Simulation summary

1. Pb$_{2}$AgBr$_{5}$ in C2/c: DFT-PBE computed least direct gap 2.00 eV
2. rhombohedral erbium oxyfluoride: DFT (r2SCAN) energy of formation -4.3 eV/atom
3. URb$_{2}$CsF$_{7}$ in P4/mbm: DFT (r2SCAN) volume 21 Å³/atom
4. Sr2PCl in R-3m: DFT (r2SCAN) volume 30 Å³/atom